a-In–Ga–Zn–O with cation ratio In:Ga:Zn = 1:4:1, Ga atom (neighbours O at 1.82, 1.84 and 1.86 Å; nearest metal Ga at 2.94 Å; 1.88 Å from the defect) with the most spin in its sphere at an O vacancy (charge +1; the missing O was bonded to 1 In and 1 Ga; nearest metals Ga at 1.9 Å, In at 1.9 Å, Ga at 2.7 Å, Zn at 3.0 Å and Ga at 3.6 Å); r²SCAN (remark: a learned potential made the glass; this form is never the stable one in HSE06); net s spin on the atom (in its PAW sphere): 0.068 electrons; net p spin on the atom (in its PAW sphere): 0.093 electrons; net d spin on the atom (in its PAW sphere): 0.010 electrons
amorphous In-Zn-O with In:Zn = 1:3, In atom (neighbours O at 2.10, 2.13, 2.16, 2.20, 2.21 and 2.30 Å; nearest metal Zn at 2.94 Å; 3.99 Å from the defect) at interstitial H (charge 0; as H on metal; nearest metals Zn at 1.6 Å, Zn at 1.7 Å, Zn at 2.8 Å, In at 2.9 Å and Zn at 3.4 Å); r²SCAN (remark: a learned potential made the glass; the structure isn't a minimum in HSE06; this form is never the stable one in HSE06); net s spin on the atom (in its PAW sphere): -0.002 electrons; net p spin on the atom (in its PAW sphere): -0.002 electrons; net d spin on the atom (in its PAW sphere): 0.000 electrons
a-In–Ga–Zn–O with cation ratio In:Ga:Zn = 1:3:2, O atom (neighbours Ga at 1.83 Å (which has 3 O), In at 2.07 Å (5 O), In at 2.28 Å (6 O); 3.05 Å from the defect) at an O vacancy (charge +1; the missing O was bonded to 1 In and 2 Ga; nearest metals Ga at 1.8 Å, Ga at 1.8 Å, In at 2.5 Å, Ga at 3.0 Å and Zn at 3.2 Å); LAK on r²SCAN geometries (remark: a learned potential made the glass; this form is never the stable one in HSE06); net s spin on the atom (in its PAW sphere): 0.004 electrons; net p spin on the atom (in its PAW sphere): 0.076 electrons
low-density a-InGaZnO4 (ρ = 5.24 g/cm³), In atom (neighbours O at 2.06, 2.10, 2.15 and 2.16 Å; nearest metal Zn at 2.91 Å; 1.86 Å from the defect) at an O vacancy holding one H (charge 0; as H on metal; the missing O was bonded to 1 In and 2 Zn; nearest metals Zn at 1.8 Å, In at 1.9 Å, Zn at 2.1 Å, Zn at 2.5 Å and Zn at 3.2 Å); r²SCAN (remark: a learned potential made the glass; this form is never the stable one in HSE06); net s spin on the atom (in its PAW sphere): 0.031 electrons; net p spin on the atom (in its PAW sphere): 0.035 electrons; net d spin on the atom (in its PAW sphere): 0.021 electrons
amorphous Ga-Zn oxide (Ga:Zn = 5:1), O atom (neighbours Ga at 1.87 Å (which has 4 O), Ga at 1.88 Å (4 O), Ga at 1.89 Å (4 O); 2.96 Å from the defect) at an O vacancy holding one H (charge 0; as H on metal; the missing O was bonded to 2 Ga and 1 Zn; nearest metals Ga at 1.8 Å, Zn at 2.0 Å, Ga at 2.2 Å, Ga at 2.6 Å and Ga at 2.8 Å); LAK on r²SCAN geometries (remark: a learned potential made the glass; this form is never the stable one in HSE06); net s spin on the atom (in its PAW sphere): 0.010 electrons; net p spin on the atom (in its PAW sphere): 0.038 electrons
a-In–Ga–Zn–O with cation ratio In:Ga:Zn = 2:1:3, In atom (neighbours O at 2.06, 2.10, 2.15, 2.18 and 2.21 Å; nearest metal Zn at 3.07 Å; 4.63 Å from the defect) at an O vacancy holding one H (charge 0; as H on metal; the missing O was bonded to 2 In and 2 Zn; nearest metals Zn at 1.9 Å, In at 2.0 Å, Zn at 2.0 Å, In at 2.5 Å and In at 3.5 Å); HSE06 on r²SCAN geometries (remark: a learned potential made the glass; it may ionize in a larger cell; this form is never the stable one in HSE06); net s spin on the atom (in its PAW sphere): 0.003 electrons; net p spin on the atom (in its PAW sphere): 0.000 electrons; net d spin on the atom (in its PAW sphere): 0.000 electrons
amorphous In-Ga-Zn oxide (In:Ga:Zn = 1:2:1), Zn atom (neighbours O at 1.86, 1.87 and 1.94 Å; nearest metal Zn at 2.78 Å; 2.64 Å from the defect) at interstitial H (charge 0; as H on metal; nearest metals Zn at 1.7 Å, Zn at 2.6 Å, Ga at 2.9 Å, Ga at 3.2 Å and Zn at 3.3 Å); r²SCAN (remark: a learned potential made the glass; the structure isn't a minimum in HSE06; this form is never the stable one in HSE06); net s spin on the atom (in its PAW sphere): -0.004 electrons; net p spin on the atom (in its PAW sphere): -0.004 electrons; net d spin on the atom (in its PAW sphere): 0.003 electrons
amorphous In-Ga-O with In:Ga = 1:2, O atom (neighbours Ga at 1.81 Å (which has 3 O), Ga at 2.04 Å (5 O), In at 2.19 Å (5 O); 2.83 Å from the defect) at an O vacancy (charge +1; the missing O was bonded to 4 Ga; nearest metals Ga at 1.9 Å, Ga at 2.3 Å, Ga at 2.3 Å, Ga at 2.4 Å and Ga at 3.2 Å); HSE06 on r²SCAN geometries (remark: a learned potential made the glass; this form is never the stable one in HSE06); net s spin on the atom (in its PAW sphere): 0.003 electrons; net p spin on the atom (in its PAW sphere): 0.064 electrons
amorphous In-Ga oxide (In:Ga = 3:1), In atom (neighbours O at 2.03, 2.09, 2.13 and 2.24 Å; nearest metal In at 2.90 Å; 2.02 Å from the defect) at an O vacancy holding one H (charge 0; as H on metal; the missing O was bonded to 2 In and 1 Ga; nearest metals In at 2.0 Å, In at 2.1 Å, In at 3.4 Å, In at 3.5 Å and In at 3.7 Å); HSE06 on r²SCAN geometries (remark: a learned potential made the glass; this form is never the stable one in HSE06); net s spin on the atom (in its PAW sphere): 0.054 electrons; net p spin on the atom (in its PAW sphere): 0.052 electrons; net d spin on the atom (in its PAW sphere): 0.015 electrons
amorphous In-Ga-Zn oxide (In:Ga:Zn = 1:1:2), O atom (neighbours Zn at 1.99 Å (which has 4 O), In at 2.07 Å (4 O), In at 2.17 Å (6 O); 2.83 Å from the defect) at an O vacancy (charge +1; the missing O was bonded to 2 In and 1 Ga; nearest metals In at 2.1 Å, Ga at 2.5 Å, In at 2.6 Å, Zn at 3.1 Å and In at 4.0 Å); LAK on r²SCAN geometries (remark: a learned potential made the glass; this form is never the stable one in HSE06); net s spin on the atom (in its PAW sphere): 0.006 electrons; net p spin on the atom (in its PAW sphere): 0.061 electrons
amorphous Ga-Zn-O with Ga:Zn = 1:2, Ga atom (neighbours O at 1.81, 1.84, 1.90 and 1.95 Å; nearest metal Zn at 2.79 Å; 4.5 Å from the defect) at an O vacancy holding one H (charge 0; as H on metal; the missing O was bonded to 1 Ga and 3 Zn; nearest metals Ga at 1.8 Å, Zn at 2.1 Å, Zn at 2.2 Å, Zn at 3.0 Å and Ga at 3.3 Å); HSE06 on r²SCAN geometries (remark: a learned potential made the glass; this form is never the stable one in HSE06); net s spin on the atom (in its PAW sphere): 0.002 electrons; net p spin on the atom (in its PAW sphere): 0.002 electrons; net d spin on the atom (in its PAW sphere): 0.001 electrons
amorphous In-Zn-O with In:Zn = 5:1, O atom (neighbours Zn at 1.98 Å (which has 5 O), Zn at 2.07 Å (4 O), Zn at 2.09 Å (5 O), In at 2.20 Å (5 O); 2.34 Å from the defect) with the most spin in its sphere at an O vacancy holding two H (charge +1; as two H on metals; the missing O was bonded to 3 In; nearest metals In at 2.1 Å, In at 2.1 Å, In at 2.2 Å, Zn at 3.3 Å and Zn at 3.4 Å); LAK on r²SCAN geometries (remark: a learned potential made the glass; the structure isn't a minimum in HSE06; this form is never the stable one in HSE06); net s spin on the atom (in its PAW sphere): 0.007 electrons; net p spin on the atom (in its PAW sphere): 0.227 electrons
amorphous Ga-Zn-O with Ga:Zn = 2:1, O atom (neighbours Ga at 1.84 Å (which has 3 O), Ga at 1.88 Å (4 O), Zn at 1.97 Å (4 O); 2.86 Å from the defect) at an O vacancy holding one H (charge 0; as H on metal; the missing O was bonded to 3 Ga; nearest metals Ga at 1.7 Å, Ga at 1.9 Å, Ga at 2.2 Å, Zn at 3.1 Å and Ga at 3.1 Å); LAK on r²SCAN geometries (remark: a learned potential made the glass; this form is never the stable one in HSE06); net s spin on the atom (in its PAW sphere): 0.007 electrons; net p spin on the atom (in its PAW sphere): 0.068 electrons
a-In–Ga–Zn–O with cation ratio In:Ga:Zn = 5:1:3, O atom (neighbours Ga at 1.83 Å (which has 3 O), In at 2.13 Å (5 O), In at 2.31 Å (5 O); 2.75 Å from the defect) at an O vacancy (charge +1; the missing O was bonded to 1 Ga and 2 Zn; nearest metals Ga at 1.8 Å, Zn at 2.0 Å, Zn at 2.2 Å, In at 2.9 Å and Ga at 3.4 Å); HSE06 on r²SCAN geometries (remark: a learned potential made the glass; this form is never the stable one in HSE06); net s spin on the atom (in its PAW sphere): 0.004 electrons; net p spin on the atom (in its PAW sphere): 0.053 electrons
amorphous Ga-Zn-O with Ga:Zn = 1:1, O atom (neighbours Ga at 1.89 Å (which has 4 O), Zn at 2.02 Å (3 O), Ga at 2.04 Å (4 O), Zn at 2.19 Å (4 O); 2.15 Å from the defect) at an O vacancy (charge +1; the missing O was bonded to 1 Ga and 2 Zn; nearest metals Ga at 1.6 Å, Zn at 1.9 Å, Zn at 1.9 Å, Zn at 3.4 Å and Zn at 3.5 Å); r²SCAN (remark: a learned potential made the glass; this form is never the stable one in HSE06); net s spin on the atom (in its PAW sphere): 0.008 electrons; net p spin on the atom (in its PAW sphere): 0.042 electrons
a-In–Ga–Zn–O with cation ratio In:Ga:Zn = 3:2:1, In atom (neighbours O at 2.03, 2.06, 2.10, 2.21 and 2.30 Å; nearest metal Ga at 3.13 Å; 2.44 Å from the defect) at an O vacancy (charge +1; the missing O was bonded to 3 In; nearest metals In at 2.1 Å, In at 2.4 Å, In at 3.2 Å, In at 3.3 Å and Ga at 3.5 Å); HSE06 on r²SCAN geometries (remark: a learned potential made the glass; it may ionize in a larger cell; this form is never the stable one in HSE06); net s spin on the atom (in its PAW sphere): 0.023 electrons; net p spin on the atom (in its PAW sphere): 0.009 electrons; net d spin on the atom (in its PAW sphere): 0.004 electrons